DFT results

According to r2SCAN, WMo3 in R-3m has an average self-force constant of W of 259 N/m and an average self-force constant of Mo of 237 N/m.
According to r2SCAN, B2 YIn in #221 has an average self-force constant of Y of 85 N/m and an average self-force constant of In of 69 N/m.
According to r2SCAN+U, Sr2MnSbO6 in I4/m has an average self-force constant of Sr of 107 N/m, an average self-force constant of Mn of 300 N/m, an average self-force constant of Sb of 585 N/m and an average self-force constant of O of 184 N/m.
At the r2SCAN+U level, ZnNiP2O7 in #2 shows an average self-force constant of Zn of 124 N/m, an average self-force constant of Ni of 197 N/m, an average self-force constant of P of 1013 N/m and an average self-force constant of O of 368 N/m.
According to r2SCAN, MgMnIn4S8 in R3m has an average self-force constant of Mg of 98 N/m, an average self-force constant of Mn of 75 N/m, an average self-force constant of In of 126 N/m and an average self-force constant of S of 117 N/m.
At the r2SCAN level, antiperovskite Nd3InN shows an average self-force constant of Nd of 100 N/m, an average self-force constant of In of 59 N/m and an average self-force constant of N of 108 N/m.
According to r2SCAN+rVV10, bismuth indium sulfide (Bi3InS6) in #160 has an average self-force constant of Bi of 105 N/m, an average self-force constant of In of 103 N/m and an average self-force constant of S of 85 N/m.
According to r2SCAN, hafnium titanium oxide (Hf2TiO6) in #136 has an average self-force constant of Hf of 338 N/m, an average self-force constant of Ti of 287 N/m and an average self-force constant of O of 209 N/m.
According to r2SCAN, CuMn4AlSe8 in F-43m has an average self-force constant of Cu of 71 N/m, an average self-force constant of Mn of 106 N/m, an average self-force constant of Al of 136 N/m and an average self-force constant of Se of 100 N/m.
At the r2SCAN level, BaBAsO5 in #152 shows an average self-force constant of Ba of 99 N/m, an average self-force constant of B of 450 N/m, an average self-force constant of As of 816 N/m and an average self-force constant of O of 306 N/m.
At the r2SCAN+rVV10 level, strontium calcium arsenide (SrCa2As2) in #164 shows an average self-force constant of Sr of 56 N/m, an average self-force constant of Ca of 85 N/m and an average self-force constant of As of 86 N/m.
At the r2SCAN+U level, MgV2O5 in Cmcm shows an average self-force constant of Mg of 155 N/m, an average self-force constant of V of 578 N/m and an average self-force constant of O of 252 N/m.
According to r2SCAN, SbO(PO4) in #15 has an average self-force constant of Sb of 618 N/m, an average self-force constant of P of 1005 N/m and an average self-force constant of O of 349 N/m.
At the r2SCAN level, CdGaPS in #160 shows an average self-force constant of Cd of 104 N/m, an average self-force constant of Ga of 154 N/m, an average self-force constant of P of 178 N/m and an average self-force constant of S of 144 N/m.
According to r2SCAN, Fe2CuGe2 in Pmma has an average self-force constant of Fe of 171 N/m, an average self-force constant of Cu of 98 N/m and an average self-force constant of Ge of 131 N/m.
At the r2SCAN level, Cu2ZnSiSe2S2 in #5 shows an average self-force constant of Cu of 69 N/m, an average self-force constant of Zn of 93 N/m, an average self-force constant of Si of 245 N/m, an average self-force constant of Se of 156 N/m and an average self-force constant of S of 169 N/m.